Calculated properties

gaseous SiCl3(NEt2), name: trichloro(diethylamino)silane by ωB97M-V without VV10//ωB97X-D3(BJ) => μ_tot 2.77 D
pair of neutral K and V atoms in vacuum, positive sign corresponds to δ+ on V, lowest electronic state obtained by scalar-relativistic r2SCAN => μ at 0.2 Å separation -2.60 D, μ at 0.25 Å separation -2.90 D, μ at 0.3 Å separation -3.20 D, μ at 0.35 Å separation -2.16 D, μ at 0.4 Å separation 0.75 D, μ at 0.45 Å separation 2.15 D
gaseous HCOOH by ωB97X-D3(BJ) => μ_tot 1.52 D
gaseous Ru(CH2CHCHCH2)(SiH2Cl)Cl(CO)2 by ωB97X-D3(BJ) => μ_tot 5.03 D
pair of neutral Cd and Xe atoms in vacuum, positive sign corresponds to δ+ on Xe, lowest electronic state obtained by scalar-relativistic r2SCAN => μ at 2.4 Å separation 3.62 D, μ at 2.6 Å separation 2.95 D, μ at 2.8 Å separation 2.31 D, μ at 3 Å separation 1.75 D, μ at 3.25 Å separation 1.19 D, μ at 3.5 Å separation 0.77 D
gaseous SnH3(OSiMe3) by PBE0-D3(BJ) => molecular dipole 1.17 D, E_HOMO -7.69 eV, theoretical H-L gap 7.16 eV, zero-point correction 354.7 kJ/mol, standard molar entropy S°_m(298 K) 452 J/(mol K), harmonic frequency of the strongest IR band 979 cm⁻¹
gaseous FeH2(CO)4, name: tetracarbonyldihydridoiron by ωB97M-V without VV10//ωB97X-D3(BJ) => μ_tot 0.75 D
an isolated pair of neutral P and Co atoms, lowest electronic state found, positive if the Co end is positive by scalar-relativistic r2SCAN => μ at 0.2 Å separation -5.52 D, μ at 0.25 Å separation -4.30 D, μ at 0.3 Å separation -4.22 D, μ at 0.35 Å separation -3.80 D, μ at 0.4 Å separation -0.84 D, μ at 0.45 Å separation 1.36 D
gaseous RuCp2 by PBE0-D3(BJ) => magnitude of the electric dipole moment, μ 0.00 D, E_HOMO -6.00 eV, theoretical H-L gap 5.85 eV, vibrational zero-point energy 445.9 kJ/mol, S° at 298 K 363 J/(mol K)
pair of neutral Be and Y atoms in vacuum, positive sign corresponds to δ+ on Y, lowest electronic state obtained by scalar-relativistic r2SCAN => μ at 0.35 Å separation -0.22 D, μ at 0.4 Å separation -0.26 D, μ at 0.45 Å separation -0.19 D, μ at 0.5 Å separation -0.09 D, μ at 0.6 Å separation 0.11 D, μ at 0.7 Å separation 0.49 D
pair of neutral Ar and Hg atoms in vacuum, positive sign corresponds to δ+ on Hg, lowest electronic state obtained by scalar-relativistic r2SCAN => μ at 0.7 Å separation -0.77 D, μ at 0.8 Å separation 0.57 D, μ at 0.9 Å separation 0.07 D, μ at 1 Å separation -0.83 D, μ at 1.1 Å separation -1.74 D, μ at 1.2 Å separation -2.54 D
pair of neutral In and La atoms in vacuum, positive sign corresponds to δ+ on La, lowest electronic state obtained by scalar-relativistic r2SCAN => μ at 1.4 Å separation 6.67 D, μ at 1.5 Å separation 7.07 D, μ at 1.6 Å separation 7.22 D, μ at 1.8 Å separation 7.05 D, μ at 2 Å separation 6.81 D, μ at 2.2 Å separation 6.63 D
gaseous GeH2Cl2 by PBE0-D3(BJ) => molecular dipole 2.02 D, E_HOMO -9.02 eV, theoretical H-L gap 7.95 eV, zero-point correction 49.0 kJ/mol, standard molar entropy S°_m(298 K) 301 J/(mol K), harmonic frequency of the strongest IR band 776 cm⁻¹
gaseous ZrPh4 by PBE0-D3(BJ) => molecular dipole 0.00 D, E_HOMO -7.13 eV, theoretical H-L gap 5.38 eV, zero-point correction 942.3 kJ/mol, standard molar entropy S°_m(298 K) 689 J/(mol K), harmonic frequency of the strongest IR band 272 cm⁻¹
gaseous RhCp(CO)(py), name: carbonyl(cyclopentadienyl)(pyridine)rhodium by ωB97M-V without VV10//ωB97X-D3(BJ) => μ_tot 5.59 D
gaseous Mn(MeCp)(CO), name: carbonyl(methylcyclopentadienyl)manganese by ωB97M-V without VV10//ωB97X-D3(BJ) => μ_tot 1.55 D
gaseous YMe2(OH), name: hydroxodimethylyttrium by ωB97M-V without VV10//ωB97X-D3(BJ) => μ_tot 2.33 D
gaseous Zn2Cl4, the dimer of ZnCl2, from the crystal with space group I-42d, 2 formula units per primitive cell by rev-vdW-DF2 => total dipole moment μ_tot 0.00 D, lowest harmonic vibrational frequency 25 cm⁻¹
gaseous Fe(CO)3 by PBE0-D3(BJ) => molecular dipole 1.21 D, E_HOMO -6.38 eV, theoretical H-L gap 3.58 eV, zero-point correction 61.9 kJ/mol, standard molar entropy S°_m(298 K) 372 J/(mol K), harmonic frequency of the strongest IR band 2078 cm⁻¹
gaseous IrCl(PF3)2 by PBE0-D3(BJ) => molecular dipole 1.63 D, E_HOMO -7.64 eV, theoretical H-L gap 4.42 eV, zero-point correction 62.5 kJ/mol, standard molar entropy S°_m(298 K) 461 J/(mol K), harmonic frequency of the strongest IR band 967 cm⁻¹
gaseous Hf(C5Me5)(C7H15N2)(Me)2 (C7H15N2 has SMILES CCN=C[N-]C(C)(C)C), from the crystal with space group P21/c, 4 formula units per primitive cell, hypothetical packing copied from the Zr analogue, an ordered model of a disordered crystal by rev-vdW-DF2 => total dipole moment μ_tot 2.61 D, average length of the Hf–N bonds 2.269 Å, average length of the Hf–C bonds 2.436 Å
gaseous SbBr3 by PBE0-D3(BJ) => molecular dipole 2.07 D, E_HOMO -8.09 eV, theoretical H-L gap 5.92 eV, zero-point correction 6.1 kJ/mol, standard molar entropy S°_m(298 K) 368 J/(mol K), harmonic frequency of the strongest IR band 251 cm⁻¹
pair of neutral Mo and Lu atoms in vacuum, positive sign corresponds to δ+ on Lu, lowest electronic state obtained by scalar-relativistic r2SCAN => μ at 1.4 Å separation 0.28 D, μ at 1.5 Å separation 0.71 D, μ at 1.6 Å separation 1.12 D, μ at 1.8 Å separation 0.40 D, μ at 2 Å separation 0.54 D, μ at 2.2 Å separation 0.59 D
gaseous GeF by PBE0-D3(BJ) => molecular dipole 1.84 D, E_HOMO -5.07 eV, theoretical H-L gap 2.12 eV, zero-point correction 4.0 kJ/mol, standard molar entropy S°_m(298 K) 234 J/(mol K), harmonic frequency of the strongest IR band 661 cm⁻¹
gaseous GaPhCl2 by PBE0-D3(BJ) => molecular dipole 3.60 D, E_HOMO -7.87 eV, theoretical H-L gap 6.08 eV, zero-point correction 245.5 kJ/mol, standard molar entropy S°_m(298 K) 404 J/(mol K), harmonic frequency of the strongest IR band 434 cm⁻¹
pair of neutral Cu and Zr atoms in vacuum, positive sign corresponds to δ+ on Zr, lowest electronic state obtained by scalar-relativistic r2SCAN => μ at 1.2 Å separation 5.07 D, μ at 1.3 Å separation 4.92 D, μ at 1.4 Å separation 4.83 D, μ at 1.5 Å separation 4.73 D, μ at 1.6 Å separation 4.59 D, μ at 1.8 Å separation 2.17 D
pair of neutral V and W atoms in vacuum, positive sign corresponds to δ+ on W, lowest electronic state obtained by scalar-relativistic r2SCAN => μ at 0.3 Å separation -0.38 D, μ at 0.35 Å separation 0.61 D, μ at 0.4 Å separation 0.74 D, μ at 0.45 Å separation -2.39 D, μ at 0.5 Å separation 1.99 D, μ at 0.6 Å separation 4.05 D
pair of neutral Ga and Zr atoms in vacuum, positive sign corresponds to δ+ on Zr, lowest electronic state obtained by scalar-relativistic r2SCAN => μ at 0.3 Å separation -0.25 D, μ at 0.35 Å separation 0.21 D, μ at 0.4 Å separation 3.30 D, μ at 0.45 Å separation 3.79 D, μ at 0.5 Å separation 3.15 D, μ at 0.6 Å separation 3.57 D
gaseous ZrF2(NH2), name: amidodifluorozirconium by ωB97M-V without VV10//ωB97X-D3(BJ) => μ_tot 2.31 D
gaseous LuS, name: lutetium monosulfide by ωB97M-V without VV10//ωB97X-D3(BJ) => μ_tot 6.64 D
gaseous Co2(CO)8, name: dicobalt octacarbonyl by ωB97M-V without VV10//ωB97X-D3(BJ) => μ_tot 0.01 D
gaseous cyclo[C(CO)CHCHCHCH] by PBE0-D3(BJ) => magnitude of the electric dipole moment, μ 0.07 D, E_HOMO -6.46 eV, theoretical H-L gap 4.95 eV, vibrational zero-point energy 211.0 kJ/mol, S° at 298 K 311 J/(mol K)